Simulation summary

Q: What does HSE06 give for ZnSrPF (space group P4/nmm)?
A: The calculated direct gap E_g^dir is 1.71 eV and the calculated band gap in the presence of spin-orbit coupling is 1.69 eV.

Q: What does HSE06+D3 give for SiTeS (space group Ima2)?
A: The calculated direct gap E_g^dir is 1.59 eV, the mass per unit volume is 3.69 g cm⁻³ and the ΔE vs. competing phases is 66 meV atom⁻¹.

Q: What does HSE06 give for FeGa2Se4 (space group P-42m)?
A: The calculated direct gap E_g^dir is 2.09 eV and the calculated band gap in the presence of spin-orbit coupling is 2.09 eV.

Task: estimate the HSE06 result for AuSc₃O₆ (gold scandium oxide) (space group P1̄).
Answer: calculated direct gap E_g^dir 3.71 eV, calculated band gap in the presence of spin-orbit coupling 3.61 eV, mass per unit volume 6.22 g cm⁻³ and ΔE vs. competing phases 39 meV atom⁻¹

Task: estimate the HSE06 result for RbSbTeO₆ (space group Imma).
Answer: calculated direct gap E_g^dir 3.16 eV

Q: What does HSE06 give for Cu2TiSe3 (space group C2/m)?
A: The calculated direct gap E_g^dir is 1.19 eV, the calculated band gap in the presence of spin-orbit coupling is 0.94 eV, the mass per unit volume is 5.79 g cm⁻³ and the ΔE vs. competing phases is 22 meV atom⁻¹.

Task: estimate the r2SCAN+U result for Dy₂MnPdO₆ (dysprosium manganese palladium oxide) (space group P2₁/c) (remark: 4f levels left out).
Answer: calculated direct gap E_g^dir 0.90 eV

Task: estimate the HSE06 result for SrCaGe (strontium calcium germanide) (space group Pnma).
Answer: calculated direct gap E_g^dir 0.87 eV, calculated band gap in the presence of spin-orbit coupling 0.85 eV, mass per unit volume 3.59 g cm⁻³ and ΔE vs. competing phases -31 meV atom⁻¹

Q: What does HSE06 give for Al₃CuSb₂Te₂ (space group P4̄m2)?
A: The calculated direct gap E_g^dir is 1.67 eV, the calculated band gap in the presence of spin-orbit coupling is 1.45 eV, the mass per unit volume is 4.68 g cm⁻³ and the ΔE vs. competing phases is 10 meV atom⁻¹.

Q: What does HSE06 give for ZnInAlO₄ (zinc indium aluminum oxide) (space group Cmcm)?
A: The calculated direct gap E_g^dir is 3.50 eV.

Q: What does HSE06 give for pyrochlore Sn₂La₂O₇?
A: The calculated direct gap E_g^dir is 4.40 eV.
In experiments on it, the optical gap is 3.93 eV (cubic, hydrothermal powder, 13 nm crystallites, from absorption edge, UV-vis diffuse reflectance).

Task: estimate the HSE06 result for CuHg₂AlTe₄ (copper mercury aluminum telluride) (space group Pmn2₁).
Answer: calculated direct gap E_g^dir 1.01 eV and calculated band gap in the presence of spin-orbit coupling 0.77 eV

Q: What does HSE06 give for Rb₂MgTe₂ (rubidium magnesium telluride) (space group Ibam)?
A: The calculated direct gap E_g^dir is 3.32 eV.

Q: What does HSE06 give for LiNbO3-type SnZnO₃ (space group R3c)?
A: The calculated direct gap E_g^dir is 3.20 eV, the calculated band gap in the presence of spin-orbit coupling is 3.19 eV, the mass per unit volume is 6.87 g cm⁻³ and the ΔE vs. competing phases is 42 meV atom⁻¹.
When SnZnO3 (R3c) is measured, the band gap is 3.4 eV.

Q: What does r2SCANh give for RbBa₂Ta₃O₁₀ (rubidium barium tantalum oxide) (space group P4/mmm)?
A: The calculated direct gap E_g^dir is 3.69 eV, the calculated band gap in the presence of spin-orbit coupling is 3.31 eV, the mass per unit volume is 7.22 g cm⁻³ and the ΔE vs. competing phases is 12 meV atom⁻¹.

Q: What does HSEsol give for InGeTe (space group R3̄m)?
A: The calculated direct gap E_g^dir is 0.06 eV, the mass per unit volume is 5.67 g cm⁻³ and the ΔE vs. competing phases is 37 meV atom⁻¹.